Simulation summary

## gas-phase dissociative ionization e⁻ + AlCl(OEt) → Al(OEt) + Cl⁺ + 2 e⁻
CCSD(T)//ωB97X-D3(BJ) results
remark: not checked against measurements
0 K thermochemical threshold energy: 15.84 eV